Calculated properties

the Σ39 (752)[-111] symmetric tilt grain boundary in bcc Mo was studied in DFT-PBEsol (remark: the same calculation in r2SCAN missed its lab check), where its grain boundary energy equals 2.062 J/m².

an additional aluminum atom in an a-C:H matrix with 36 atomic percent hydrogen (ground-state site in each structural model, averaged over models) was studied in DD-PBE0 on r2SCAN geometries (remark: not checked against measurements; the glass is a bond-switching model; an electronic state is unsure; charge or spin leaves the guest in some cells), where its transition level above valence band (+1/0) equals 1.33 eV.

Within HSE06 on r2SCAN+rVV10 geometries, an isolated slab with 2 metal-atom layers built from bulk ferroelectric Pca21 ZrO2 in the (111) orientation (polar axis: c, cell area: 46 Å², adsorbed H2O: 4 per face, H⁺ moved from positive to negative face: 1) (remark: not checked against measurements) is found to have a surface energy (mean of both faces, relative to the crystal and free H2O at 0 K) of -0.20 J/m2, an energy relative to the bulk monoclinic (P21/c) phase and free H2O at 0 K of -78.1 meV per cation, an energy of the crystal that it was cut from relative to the bulk monoclinic (P21/c) phase of 62.7 meV per cation and an energy change from the bare film (per cell, taking up H2O, negative if favorable) of -7.585 eV.

Within HSE06 on r2SCAN+rVV10 geometries, polar orthorhombic (Pca21) HfO2 with Ca on 3.12% of the cation sites and compensating vacancies on 1.56% of the O sites (film orientation (111), biaxial strain -3%, one Hf31CaO63 SQS, switching path: uniform, polar ↔ spacer layer swap) is found to have a computed band gap (at the transition state) of 5.44 eV.